Calculated properties

* gaseous Cr(CO)4, name: tetracarbonylchromium: binary-encounter-Bethe (BEB) theory on G0W0 levels//ωB97X-D3(BJ) (remark: not checked against measurements) maximum total ionisation cross section by electron impact 16.8 Å², electron energy E_max at peak ionization cross section 92 eV